Within DFT-PBEsol, the Zr-In compound Zr₂In (I4/mmm, #139) (remark: without LO-TO splitting) is found to have a highest phonon wavenumber at q = 0 (without LO–TO splitting) of 178 1/cm.
Within optB88-vdW, the Ag-Pt-Pd compound AgPtPd₂ (P4/mmm, #123) is found to have a volume of 16.1 Å^3/atom.
Within DFT-PBEsol, CdHgS2 (C2) is found to have a volume of 21.9 Å^3/atom.
Within MACE-MPA-0 (machine-learned potential), ScRu2P2 (I4/mmm) (remark: without LO-TO splitting) is found to have a highest phonon wavenumber at q = 0 (without LO–TO splitting) of 430 1/cm.
Within DFT-PBEsol, Na2InYI6 (R3) is found to have a ΔE_f of -1.32 eV per atom.
Within DFT-HSE06, YHfZr2N (P4/mmm) (remark: doubtful: it includes the strain energy of another functional's geometry) is found to have a ΔE_f of -0.57 eV per atom.
Within DFT-r2SCAN, the Nb-Ag compound NbAg₄ (I4/m, #87) ((001)-plane biaxial strain: -1%) is found to have a lowest zone-center optical phonon frequency (negative if imaginary) of 114.4 1/cm.
Within evGW@r2SCAN, BaGeAs₂O₈ (C2/m, #12) is found to have a calculated band-gap energy of 6.77 eV.
Within LDA (VWN), CoPdP (P4/nmm) is found to have a mean density of states in a window of roughly ±0.2 eV centred on E_F of 0.262 states/eV per atom.
the Ag-Cu-Al compound Ag₄CuAl₅ (P6̄m2, #187) was studied in DFT-PBEsol, where its electron-phonon resistivity at 300 K equals 10.4 μΩ·cm.
Within RPA@r2SCAN, Sn2SeS (Pm) is found to have an alloy formation enthalpy from the P21/m parent compounds SnS and SnSe of 9.535 meV/atom.
the indium gallium aluminum antimonide In₂GaAl₂Sb₅ (I4̄m2, #119) was studied in DFT-r2SCAN (remark: without LO-TO splitting), where its highest phonon wavenumber at q = 0 (without LO–TO splitting) equals 326 1/cm.
Within DFT-HSE06, the magnesium vanadium oxide MgVO₃ (Cmcm, #63) ((100)-plane biaxial strain: +1.6%) is found to have an a-axis lattice constant of 5.219 Å, a unit-cell edge length b of 10.24 Å, a c of 5.300 Å, a theoretical density of 2.890 g cm⁻³, a mean nearest-neighbour distance of 1.831 Å and a minimum distance from V to its nearest neighbors of 1.639 Å.
Li₂PbGeSe₄ (I4̄2m, #121) was studied in DFT-PBEsol, where its C13 equals 30.06 GPa, its C33 equals 46.76 GPa, its C44 equals 18.36 GPa, its Poisson's ratio (Voigt–Reuss–Hill average) equals 0.308, its longitudinal wave speed c_L in a polycrystal equals 3.398 km/s and its transverse wave speed c_T in a polycrystalline solid equals 1.789 km/s.
Within SOGGA, ordered Sn₀.₃₇₅Ge₀.₆₂₅ (P4̄3m, #215) is found to have a volume of 26.7 Å^3/atom.
the Zr-Zn-In compound Zr₃Zn₂In (P4/mmm, #123) was studied in DFT-r2SCAN, where its calculated band-gap energy equals 0.00 eV.
Within DFT-r2SCAN, Co2Ni2AsP (Imma) is found to have a ΔE_f of -0.31 eV per atom.
ordered Sn₀.₂Si₀.₈ (I4̄m2, #119) was studied in DFT-HSE06, where its volume equals 22.7 Å^3/atom.
Within DFT-PBEsol, the barium scandium tantalum oxide Ba₂ScTaO₆ (P4/mmm, #123) (remark: without LO-TO splitting) is found to have a highest phonon wavenumber at q = 0 (without LO–TO splitting) of 789 1/cm.
Ag2CdSnS2Se2 (Fmm2) was studied in r2SCAN+SOC (remark: doubtful: it includes the strain energy of another functional's geometry), where its ΔE_f equals -0.44 eV per atom.
the V-Cu-Au compound V₆CuAu (Pm3̄, #200) was studied in MACE-MPA-0 (machine-learned potential), where its longitudinal wave speed c_L in a polycrystal equals 4.740 km/s, its transverse wave speed c_T in a polycrystalline solid equals 2.260 km/s and its Debye temperature from elastic wave velocities equals 315.2 K.
Within DD-RSH-CAM, germanium(IV) fluoride (I4̄3m, #217) (at 6 gigapascals) is found to have a calculated minimum direct band gap of 12.94 eV.
Ag3AuTeSe (R3) was studied in DFT (LDA), where its max. Γ phonon freq. (computed cell) equals 215.0 1/cm.
Within DFT-PBEsol, the Au-Cd compound AuCd₅ (P6̄2m, #189) is found to have a ρ_0λ within the basal plane of 14.69 10⁻¹⁶ Ω m², a product of resistivity and electron mean free path along the c direction of 11.80 10⁻¹⁶ Ω m², a Poisson's ratio (Voigt–Reuss–Hill average) of 0.347, a longitudinal wave speed c_L in a polycrystal of 3.314 km/s, a transverse wave speed c_T in a polycrystalline solid of 1.605 km/s and a Debye temperature from elastic wave velocities of 199.6 K.
Rb₄HI₂Cl (Cmmm, #65) was studied in DFT-r2SCAN (remark: doubtful: the cell and its end members may not have kept one structure), where its alloy formation enthalpy from the Cmmm parent compounds Rb₄HCl₃ and Rb₄HI₃ equals 42.26 meV/atom.
Within DFT-HSE06, the Ti-Mo-Cu-Ni compound Ti₃MoCuNi (I4/mmm, #139) ((110)-plane biaxial strain: +1%) is found to have a volume of 14.7 Å^3/atom.
dihafnium silicide (I4/mcm, #140) was studied in HSEsol (remark: without LO-TO splitting), where its highest phonon wavenumber at q = 0 (without LO–TO splitting) equals 354 1/cm.
the lithium fluoride LiF₂ (P1̄, #2) was studied in HSEsol, where its calculated band-gap energy equals 4.38 eV.
Within r2SCAN+D3(BJ), the Ba-Mg-Zn-Ga compound BaMgZnGa₂ (I4̄m2, #119) (+2% strain applied along the [110] axis) is found to have a mean density of states in a window of roughly ±0.2 eV centred on E_F of 0.415 states/eV per atom, a strain energy of 2.128 meV/atom and a tension-positive uniaxial stress of 1.415 GPa.
the lithium strontium phosphide LiSrP (P6̄m2, #187) ((112̄0)-plane biaxial strain: -1.2%) was studied in AM05, where its strain energy equals 2.192 meV/atom and its average in-plane normal stress (+ tensile, − compressive) equals -1.344 GPa.
Within DFT-PBEsol, the barium calcium beryllium antimonide BaCaBeSb₂ (Cmc2₁, #36) is found to have a volume of 28.9 Å^3/atom.
Within DFT-PBEsol, the V-Ni-Pd compound V₄NiPd (Cmmm, #65) ((001)-plane biaxial strain: -3%) is found to have a volume of 12.6 Å^3/atom.